Crystal, Space group, System, Functional, Remark, Result, experiment
Fe3Se4, R-3, "S substituting for Se (4-fold site), 1 in 16", PBEsol+DMFT, -, largest long-lived d-shell local moment in the paramagnetic state 0.987 μB; maximum equal-time d-shell moment 1.968 μB, -
TaCu2Al, P4mm, "neutral Ta antisite on the Al site, 32-atom cell", r2SCAN, -, average outward breathing displacement of the defect's nearest neighbours 0.022 Å; max. displacement of host atoms 0.071 Å, -
strontium stannate, P2_1/m, "O-site H (site 2 of 3), 1 in 18", MS-B86bl, -, total magnetic moment per cell 1 μB; maximum local spin moment 0.218 μB, -
(010)-oriented Ti4Fe2As3 surface, Amm2, 16.6 Å film, PBEsol, -, net spin moment 0.32 Bohr magnetons per atom, -
(110)-oriented CrIrGa2 surface, Fm-3m, 10.7 Å film, LDA, -, density of states within about 0.2 eV of the Fermi energy 0.456 states/eV per atom; spin polarization ratio near the Fermi energy -7.97 %; maximum local spin moment 3.149 μB, -
Au3Cu, Pmmm, -, LDA, doubtful: it includes the strain energy of another functional's geometry, ΔH_f -0.01 eV atom⁻¹, Au3Cu (phase not stated): formation enthalpy -16.1 kJ/mol (298 K)
monoclinic lithium barium phosphate, -, "P-site As, 1 in 6", r2SCAN, doubtful: two programs disagree under PBEsol, substitution energy E_sub 4.28 eV, -
Be12Nb, I4/mmm, "neutral vacant Be site (10-fold site), 52-atom cell, Nb-rich", PET-OMAD-S (machine-learned potential), -, E_f 1.45 eV, -
PdAg5Sn2, P3m1, "neutral Sn vacancy (next to 3 Ag, 3 Pd and 6 Sn), 32-atom cell, from the pure elements", r2SCAN, doubtful: it includes the strain energy of another functional's geometry, E_f -0.21 eV, -
InSiTe3, P-31m, "Te-site Co, 1 in 18", CAM-B3LYP, -, calculated largest gap near E_F 3.048 eV; calculated HOMO-LUMO gap 3.048 eV; total magnetic moment per cell 1 μB; maximum local spin moment 1.825 μB, -
LiOsF6, R-3, -, PBEsol, -, ΔH_f -2.13 eV atom⁻¹, -
alpha-UH2O4, -, "O-site N (2-fold site), 1 in 24", HSE06, -, calculated largest gap near E_F 1.970 eV; calculated HOMO-LUMO gap 1.792 eV; total magnetic moment per cell 1 μB; maximum local spin moment 0.599 μB, -
MnB2SnO6, R-3, "neutral H in an interstitial position, 40-atom cell", r2SCAN, -, max. displacement of host atoms 0.588 Å, -
silver aluminium sulfide, P3m1, "S-site Bi (4-fold site), 5.56% Bi", HSE06, -, calculated largest gap near E_F 0.709 eV; calculated HOMO-LUMO gap 0.000 eV; maximum local spin moment 0.306 μB, "undoped AgAlS2 (chalcopyrite, I-42d): band gap 3.13 eV"
ordered Cd0.6Hg0.4Se0.2Te0.8, R3m, "neutral vacant Cd site (next to 1 Se and 3 Te), 40-atom cell", HSE06, -, calculated largest gap near E_F 0.554 eV; calculated HOMO-LUMO gap 0.000 eV, -
Ag3Cu2Al3, P3m1, -, PET-MAD-S 1.6 (machine-learned potential), without LO-TO splitting, ω_max(Γ) 335 cm⁻¹, -
CsRbO2Cl, Cm, "(010) surface, 4.9 Å film", PBEsol, -, density of states within about 0.2 eV of the Fermi energy 2.042 states/eV per atom, -
(10-10)-oriented Nb6FeAs2 surface, P-62m, 18.3 Å film, HSE06, -, calculated bandgap energy 0.00 eV, -
Sc4Te3Se, Pm-3m, -, PET-OMat-S (machine-learned potential), -, bulk modulus 64 GPa, -
YNiSi, I4_1md, "Ni-site Cu, 1 in 10", AM05, doubtful: it includes the strain energy of another functional's geometry, substitution energy E_sub 0.47 eV, -
ordered W0.5Mo0.5Se2, R3m, "neutral vacant Se site (site 3 of 4), 24-atom cell, from the pure elements", r2SCAN+rVV10, -, E_f 3.22 eV, -
(100)-oriented ReCr2O6 surface, P4_2/mnm, 9.0 Å film, PBEsol+U, -, maximum local spin moment 3.044 μB, -
Mg2YSnN, P4/mmm, "neutral C in an interstitial position, 30-atom cell", PBEsol, -, density of states within about 0.4 eV of the Fermi energy 0.119 states/eV per atom, -
ordered PbS0.4Se0.2Te0.4, Imm2, -, SevenNet-0 (machine-learned potential), without LO-TO splitting, ω_max(Γ) 179 cm⁻¹, -